| Compound | Symmetry | Case | measured | Theory | Remark | Result |
|---|---|---|---|---|---|---|
| GdVO4 | I41/amd | - | - | PBE | - | energy of formation -3.04 eV/atom |
| CuZnAsBr | R3m | two-dimensional structure, 4L | - | LDA | - | theoretical band gap 0.00 eV |
| AlInGa2Sb4 | Cm | - | - | PBEsol | - | mean distance from In to its 4 nearest neighbours 2.789 Å; mean distance from Al to its 4 nearest neighbours 2.673 Å |
| (10-10)-oriented HfTi2C3 surface | P-3m1 | 5.5-Å-thick slab | - | PBE | - | work function 4.18 eV |
| Mg2Hg2SeTe3 | Pmm2 | - | - | mBJ | - | theoretical band gap 1.19 eV |
| Sc4InN5 | C2/m | (100) surface, 4.6 Å film | - | PBEsol | - | work function 3.66 eV |
| (1 0 0)-oriented BaCO3 surface | C2/m | 10.1-Å-thick slab | - | PBEsol | - | electron affinity 1.39 eV |
| HfTiV2O8 | - | sheet | - | LDA | - | net moment 0.17 μB/atom |
| Al4TeSeS2 | P3m1 | phosphorus incorporated on the sulfur sublattice (P_S) (site 1 of 2), substituted fraction x = 1/8 | - | PBE+D3(BJ) | - | theoretical widest gap near the Fermi level 0.628 eV; theoretical gap between filled and empty levels 0.000 eV |
| B33 ZrNi | Cmcm | Mn substituting for Ni, 25% Mn | - | PBEsol | - | density of states within about 0.4 eV of the Fermi level 0.994 states/eV per atom |
| K2Pb2Si2O7 | P-3 | - | - | PBE+D3 | doubtful | hole mass (harmonic mean over directions) 1.879 m_e |
| bcc Fe | Im-3m | - | saturation moment per atom = 2.22 μB (from saturation magnetisation) | PBEsol | - | net moment 2.11 μB/atom |